Calculated properties

r²SCAN predicts that cubic CuSe2 has a density of electronic states at ε_F of 0.57 per eV per atom. r2SCAN+rVV10 predicts that C7H10CuO10 (P-1) has a hole effective mass along the a axis of 36 mₑ. r²SCAN predicts that FeNi8Pt2 (C2/m) has a computed E_g^SOC of 0.00 eV. r²SCAN gives EuCu5Al7 (Imm2) a Eu 5d PDOS at E_F (states/eV/Eu atom) of 0.46, a Eu 4f PDOS at E_F (states/eV/Eu atom) of 0.74, a Cu 3d PDOS at E_F (states/eV/Cu atom) of 0.075 and an Al 3p PDOS at E_F (states/eV/Al atom) of 0.23. r²SCAN gives LaAu2Sn2 (P4/nmm) a real part of the relative permittivity at 633 nm of -2.0 and an absorptive part ε_2 of the complex permittivity for 633 nm light of 22. r²SCAN predicts that CsRb(BH4)2 (R-3m) has a Rb NQCC (absolute value) of 6.89 MHz, a highest nuclear quadrupole resonance frequency of rubidium of 3.44 MHz, a B-site V_zz of 0.098 ×10²¹ V/m², an EFG asymmetry parameter η at the B site of 0.00, a B NQCC (absolute value) of 0.096 MHz and a highest nuclear quadrupole resonance frequency of boron of 0.048 MHz. r2SCAN shifted to the HSE06 gap predicts that RbLaMo2O8 (P4/nnc) has a n_o(589 nm) of 1.98 and a n_c(589 nm) of 2.02. r²SCAN gives MgZr3Ni8 (R3m) an energy width ΔE of the hyperbolic window of 0.00 eV and a mean imaginary dielectric constant ε₂ due to interband transitions at wavelengths of 800 to 2500 nm of 60. r2SCAN+rVV10 gives HgAsP (C2) a V/N of 22.5 Å^3/atom. r²SCAN gives MgZrNi2 (Fm-3m) a distance between the nearest magnesium and nickel atoms of 2.69 Å and a distance between the nearest zirconium and nickel atoms of 2.69 Å. r²SCAN gives Ba3SrSi2O8 (P-3m1) a 11 component of the elastic stiffness tensor in Voigt notation of 138 GPa, a 12 component of the elastic stiffness tensor in Voigt notation of 51.8 GPa, a 13 component of the elastic stiffness tensor in Voigt notation of 52.1 GPa, a 33 component of the elastic stiffness tensor in Voigt notation of 147 GPa, a 44 component of the elastic stiffness tensor in Voigt notation of 45.7 GPa and a 14 component of the elastic stiffness tensor in Voigt notation of -18.1 GPa. r²SCAN predicts that La2IrPt (P2_1/m) has an average net Bader charge per La atom of 1.46 e, an average net Bader charge per Ir atom of -1.53 e and an average net Bader charge per Pt atom of -1.39 e.